Calculated properties

crystal & symmetry & case & method & remark & result \\
\hline
(Mg, Hf)-codoped w-GaN with Mg on 16.7% and Hf on 16.7% of cation sites & - & stress-free, one quasi-random Ga32Mg8Hf8N48 cell & DFT (PBEsol) & the same calculation in r2SCAN+rVV10 missed its lab check & optical dielectric constant normal to the c-axis 6.08; electronic contribution-only relative permittivity ε_∞,33, 3 ∥ c 6.32 \\
solid Al2(C5H9O2)2(C4H9)4 (C5H9O2 has SMILES [O-]CC1CCCO1, C4H9 has SMILES [CH2-]C(C)C) & - & molecular crystal, space group P-1, 1 formula unit per primitive cell & rev-vdW-DF2 & - & density 1.132 g cm⁻³ \\
clean Ir(111) & - & reaction RuO4 → RuO3* + O*, 1.02 nm² cell, gas at 10 Pa & transition-state theory on rev-vdW-DF2//r2SCAN+rVV10 & this method missed its lab check on sticking probabilities; a higher saddle may lie on the way; a lower, reacted state exists; an upper limit; no saddle was found & log10(net TOF / s⁻¹) at 150 °C, without competing reactions 4.3; log10(net TOF / s⁻¹) at 250 °C, without competing reactions 4.3; log10(net TOF / s⁻¹) at 350 °C, without competing reactions 4.2; log10(net TOF / s⁻¹) at 450 °C, without competing reactions 4.2 \\
Si(110) surface with its remaining dangling bonds terminated by H & - & reaction Br* + H* → HBr(g) (recombinative desorption) at two bonded surface atoms (Ge-Br and Ge-H), 1.25 nm² cell & RPBE//r2SCAN+rVV10 & not checked against measurements & E_rxn to fully separated products 1.56 eV; pre-desorption reaction energy (to adsorbed products) 1.68 eV; desorption energy of the gaseous product -0.13 eV \\
freestanding ZrO2 membrane with (101) faces and 8 cation layers, derived from the polar oIII polymorph (Pca2_1) & - & polar axis c, with 3 HF taken up on each face per 37 Å² cell & r2SCAN+rVV10 & not checked against measurements; includes the effect of the field from its faces' net charge; it may have no barrier to the lower form; only metastable & surface excess energy per unit area relative to the parent crystal and gaseous HF at 0 K, averaged over both sides -0.610 J/m²; ΔE vs. bulk m-phase (P21/c) and free HF at 0 K -141.6 meV per cation; adsorption energy per HF relative to the bare film (negative if favorable) -2.124 eV; E − E_min (E_min: lowest energy found for this film) 104 meV per cation \\
am-InGaZnO4 & - & O atom (neighbours Zn at 1.91 Å (which has 4 O), Zn at 2.01 Å (5 O), In at 2.18 Å (5 O), In at 2.32 Å (6 O); 1.87 Å from the defect) at an O vacancy holding one H (charge +1; as H on metal; the missing O was bonded to 1 In, 1 Ga and 1 Zn; nearest metals In at 1.9 Å, Ga at 2.3 Å, Zn at 2.4 Å, In at 2.8 Å and In at 3.4 Å) & HSE06 ΔSCF on r2SCAN geometries & not checked against measurements; a learned potential made the glass; without the cell's charged background, about 0.2 eV higher per unit of positive charge & XPS chemical shift ΔE_b of the O 1s level relative to its mean in the defect-free film 0.19 eV \\
amorphous indium gallium oxide with an atomic In:Ga ratio of 1:1 & - & O atom (bonded to 2 In and 1 Ga; 3.82 Å from the defect) at interstitial H (charge -1; as a hydroxyl; nearest metals Ga at 2.5 Å, Ga at 2.5 Å, Ga at 2.5 Å, In at 2.5 Å and Ga at 3.1 Å) & HSE06 on r2SCAN geometries & such values missed their lab check; a learned potential made the glass; metals trap two of the electrons, and in HSE06 such forms are almost never as stable as charge +1; includes a lasting rearrangement of the glass & ¹⁷O quadrupole coupling C_Q (eQV_zz/h) 6.18 MHz \\
InGaZnO4 (R3m) with Lu on 25% of the Zn sites (3.1×10²¹ cm⁻³) & - & crystal with Ga and Zn in separate layers, periodic array of neutral dopants, at the undoped r2SCAN lattice, no spin-orbit coupling & LAK on r2SCAN geometries & not checked against measurements & Fermi level position above the CBM 1.917 eV \\
amorphous TiO2 with 4.1 OH/nm² & - & reaction [C5H5N]H* + Ru(EtCp)2 → [C5H5N]Ru(EtCp)* + EtCpH (Ru(EtCp)2 = bis(ethylcyclopentadienyl)ruthenium) at a full inhibitor layer of pyridine (bound by pyridine + H* → C5H6N*; 1.4 per nm²), less one molecule per cell,, 1.46 nm² cell & HSE06-D3(BJ)//r2SCAN+rVV10 & not checked against measurements; one patch of a glass that a learned potential made & saddle-point energy relative to the isolated reactants 1.16 eV; surface reaction barrier starting from the adsorbed state 2.29 eV; reaction energy before product desorption, relative to the separated reactants 0.31 eV; ΔE, separated reactants → separated products 0.86 eV \\
α-quartz SiO2(0001) with 9.7 geminal silanols per nm² & - & C atom (in C3H10N, which has no bond to the surface; bonded to 2 H, N and C) of reacted HNEtMe (turned into C3H10N (with H from the slab, with no bond to the surface)), coverage 0.70 per nm² & PBEsol ΔSCF on r2SCAN+rVV10 geometries & its lab check passed, but had no case like this; other products may be lower & C 1s core-level binding energy (CLBE, from the surface's pre-adsorption vacuum level, aligned to one measured peak) 292.48 eV \\
the reaction Ru(acac)2* + O* → Ru(CH3C(O)CHC(CH2)O)(acac)* + OH* on Ru(0001) & - & acac: acetylacetonate & harmonic transition-state theory on r2SCAN+rVV10//rev-vdW-DF2 & the same calculation in rev-vdW-DF2 missed its lab check on barriers & 200 °C forward rate constant per site at unit coverages, log10(k/s⁻¹) 2.3; 300 °C forward rate constant per site at unit coverages, log10(k/s⁻¹) 4.4; 400 °C forward rate constant per site at unit coverages, log10(k/s⁻¹) 5.9; log10 of the reverse rate constant in s⁻¹ at 300 °C, per site at unit coverages 3.4 \\
the gas-phase addition MoO2I2 + SiH4 → Mo(SiH3O)(OH)I2 & - & - & ωB97X-D3(BJ) & - & Hirshfeld charge at the Mo center of the product 0.65 e; Hirshfeld charge at the Si center of the product 0.38 e \\
strontium aluminum germanide (Sr3Al2Ge2) & Immm & r2SCAN structure, axes a < b < c & r2SCAN+SOC + Boltzmann transport with a constant mean free path & the same calculation in r2SCAN missed its lab check; so anisotropic that a polycrystal's value can lie far from the mean & weak-field ordinary Hall coefficient at 295 K with the magnetic field along the a axis 0.131 ×10⁻¹⁰ m³/C; weak-field ordinary Hall coefficient at 295 K with the magnetic field along the b axis 1.62 ×10⁻¹⁰ m³/C; low-field ordinary R_H (295 K, H ∥ c) 4.58 ×10⁻¹⁰ m³/C; ordinary R_H at 295 K (low-field limit, directional average, negative if electron-like) 2.11 ×10⁻¹⁰ m³/C \\
amorphous 2:2:1 indium-gallium-zinc oxide & - & H atom (of a hydroxyl; nearest O at 0.991 and 1.85 Å; its O has Ga at 1.88 Å (which has 4 O), Ga at 1.96 Å (4 O)) at interstitial H (charge +1; as a hydroxyl; nearest metals Ga at 2.4 Å, Ga at 2.4 Å, In at 2.9 Å, In at 3.1 Å and Ga at 3.1 Å) & HSE06 on r2SCAN geometries & such values missed their lab check, which had only other elements; a learned potential made the glass & ²H quadrupole coupling constant C_Q 0.218 MHz; quadrupolar asymmetry parameter η_Q 0.10 \\
amorphous Ga-Zn oxide (Ga:Zn = 1:1) & - & O vacancy (charge +1; the missing O was bonded to 2 Ga and 2 Zn; nearest metals Ga at 1.8 Å, Ga at 1.8 Å, Zn at 2.3 Å, Zn at 2.4 Å and Zn at 3.5 Å) & HSE06 hybrid DFT & not checked against measurements; a learned potential made the glass & relative energy referenced to the average of the two adjacent charge states (if positive, not stable at any Fermi level) 0.67 eV \\
AlHI* on Al-terminated RuAl(100) & - & - & optB88-vdW//rev-vdW-DF2 & the same calculation in rev-vdW-DF2 missed its lab check & formation energy referenced to solid aluminum and HI gas -2.11 eV \\
antiperovskite PbSc3B & - & r2SCAN structure & LAK & - & average Fermi velocity 2.64 ×10⁵ m/s \\
amorphous In-Ga-Zn oxide (In:Ga:Zn = 3:2:1) & - & In atom (bonded to 6 O at 2.11 to 2.39 Å), defect-free, quenched sample 1 & r2SCAN meta-GGA & such values missed their lab check, which had only other elements; a learned potential made the glass & C_Q (e²qQ/h) of ¹¹⁵In 166 MHz; quadrupolar asymmetry parameter η_Q 0.46 \\
TiCl4 adsorbed on amorphous HfO2 with 6.7 OH per nm² & - & coverage 0.84 per nm², intact & r2SCAN+rVV10 & one small patch, and a learned potential made the glass; a bond of the surface opens & shortest interfacial Cl-Hf bond, adsorbate Cl to substrate Hf 2.65 Å; shortest interfacial Ti-O bond, adsorbate Ti to substrate O 1.71 Å; minimum H-bond length, surface O-H···Cl (H···acceptor distance) 2.15 Å; maximum adsorption-induced Ti–Cl bond length change 0.314 Å \\
SiHF2-H oxidation at the Si-H bond (oxidant: H2O2, solvent: water) & - & 3 further explicit waters, etchant at 1 mol/L, multistep oxidation & DLPNO-CCSD(T)/CBS//B3LYP-D4 plus ωB97M-V/SMD solvation & this method missed its lab check & Gibbs energy change ΔG for forming the prereaction complex from the separated reactants at 25 °C 28.7 kJ/mol; G_rel of the Si–O bond-forming, H-transfer transition state TS1 (25 °C, zero at separated reactants) 48.9 kJ/mol; Gibbs free energy change for forming the intermediate adduct from the separated reactants at 25 °C 41.6 kJ/mol; Gibbs energy of the second transition state relative to the separated reactants (Si-O forms, H-O forms, Si-H breaks, O-O breaks and H transfer, 25 °C) 88.2 kJ/mol; ΔG of the product complex vs. separated reactants (25 °C) -445.2 kJ/mol \\
Ba-doped antipolar orthorhombic Pbca HfO2 with 3.12% Ba on the cation sites and 1.56% charge-compensating O vacancies on the O sites & - & clamped to the polar phase's (001) plane at 0% biaxial strain, in its own lowest orientation, one quasi-random Hf31BaO63 cell & DFT (PBEsol) & not checked against measurements & energy difference from the polar Pca2_1 film, E − E_film(Pca2_1) -16.2 meV per formula unit \\
palladium (Pd) & Fm-3m & interstitial N diffusion, under 1 bar of N2, as if the solution stayed dilute and no compound formed & r2SCAN + harmonic transition-state theory & this method missed its lab check on diffusivities; run without spin, though r2SCAN would give the crystal moments & log10 permeability in atoms/(m·s) at 100 °C -12.4; log10 permeability in atoms/(m·s) at 400 °C 1.2; log10 permeability in atoms/(m·s) at 800 °C 7.6 \\
surface reaction CC(O)O_ads → CCO_ads + O_ads on single-crystal Cu(111) & - & - & harmonic transition-state theory on RPBE//rev-vdW-DF2 & - & 200 °C forward rate constant, log10(k/s⁻¹) 7.6; 300 °C forward rate constant, log10(k/s⁻¹) 8.5; 400 °C forward rate constant, log10(k/s⁻¹) 9.2; log10 of the reverse rate constant in s⁻¹ at 300 °C, per site at unit coverages 1.5 \\
amorphous In-Ga-Zn oxide (In:Ga:Zn = 4:1:1) & - & In atom (bonded to 5 O; to 6 O without the defect; 2.45 Å from the defect) at interstitial H (charge -1; as a hydroxyl; nearest metals Ga at 2.3 Å, In at 2.4 Å, In at 2.6 Å, Zn at 2.7 Å and In at 2.7 Å) & LAK on r2SCAN geometries & such values missed their lab check, which had only other elements; a learned potential made the glass; metals trap two of the electrons, and in HSE06 such forms are almost never as stable as charge +1 & C_Q (e²qQ/h) of ¹¹⁵In 138 MHz \\